First-principles data

optB88-vdW//rev-vdW-DF2 gives CH<sub>3</sub>CNCH<sub>2</sub>* dissociation to CH<sub>2</sub>CNCH<sub>2</sub>* + H* on the NiSi(111) surface exposing both Ni and Si (remark: the same calculation in rev-vdW-DF2 missed its lab check) an activation barrier from the adsorbed reactant of 1.17 eV. r²SCAN+rVV10//rev-vdW-DF2 predicts that the reaction Ru(Me-amd)(CO)2* → Ru(Me-amd)(CO)* + CO* on Ru/Si-terminated CsCl-type RuSi(110) (Me-amd: N,N'-dimethylacetamidinate) (remark: the same calculation in rev-vdW-DF2 missed its lab check) has an activation barrier from the adsorbed reactant of 0.93 eV. rev-vdW-DF2 predicts that the elementary step NH<sub>2</sub>NH* + * → NH<sub>2</sub>* + NH* on Mo(110) (remark: this method missed its lab check) has an activation barrier from the adsorbed reactant of 0.45 eV. rev-vdW-DF2 predicts that the reaction CHCHCHC* → CCHCHC* + H* on Rh(211) (remark: this method missed its lab check) has an activation barrier from the adsorbed reactant of 0.74 eV. rev-vdW-DF2 predicts that conversion of the ring species cyclo[C(CHC)CHCCHCHCH]* to cyclo[C(CHC)CCCHCHCH]* with release of H* onto Ru(10-11) (remark: this method missed its lab check) has an activation barrier from the adsorbed reactant of 0.62 eV. optB88-vdW//rev-vdW-DF2 predicts that the elementary step CH<sub>3</sub>N(CH<sub>2</sub>)CH<sub>2</sub>C(CH<sub>2</sub>)O* + * → CH<sub>2</sub>C(CH<sub>2</sub>)O* + CH<sub>3</sub>NCH<sub>2</sub>* on Cu(111) (remark: the same calculation in rev-vdW-DF2 missed its lab check) has an activation barrier from the adsorbed reactant of 1.13 eV. r²SCAN+rVV10//rev-vdW-DF2 gives CH<sub>3</sub>CHC(ads) → CH<sub>2</sub>CHC(ads) + H(ads) on Al-terminated Al<sub>3</sub>Ta(110) (remark: the same calculation in rev-vdW-DF2 missed its lab check) an activation barrier from the adsorbed reactant of 1.55 eV. r²SCAN+rVV10//rev-vdW-DF2 predicts that the elementary step BO* → B* + O* on the Si-terminated (111) surface of C54-TiSi<sub>2</sub> (remark: the same calculation in rev-vdW-DF2 missed its lab check; the surface itself rearranges) has an activation barrier from the adsorbed reactant of 1.07 eV. RPBE//rev-vdW-DF2 gives surface decomposition of CCN* to C2* + N* on the Al termination of θ-CuAl<sub>2</sub>(001) an activation barrier from the adsorbed reactant of 2.06 eV. r²SCAN+rVV10//rev-vdW-DF2 predicts that SiClF* → SiF* + Cl* on the Si-terminated (10-11) surface of hexagonal MoSi<sub>2</sub> (remark: the same calculation in rev-vdW-DF2 missed its lab check; the surface itself rearranges) has an activation barrier from the adsorbed reactant of 0.46 eV. RPBE//rev-vdW-DF2 predicts that the reaction SiIOCH(CH2N(CH3)2)(CH3)* → SiOCH(CH2N(CH3)2)(CH3)* + I* on Si-terminated NiSi2(111) (remark: close to its periodic image, so may depend on the cell's size) has an activation barrier from the adsorbed reactant of 0.01 eV. RPBE//rev-vdW-DF2 gives the loss of one H atom from adsorbed C<sub>2</sub>H<sub>4</sub> to the Ir(111) surface, leaving CH<sub>2</sub>CH* and H*, at a CH precoverage of 7.8 per nm² (in-plane cell area 1.03 nm²) an activation barrier from the adsorbed reactant of 0.59 eV, a reverse activation barrier from the separately adsorbed products of 0.54 eV and an energy of the transition state less that on the clean surface, both relative to the gas of 0.86 eV.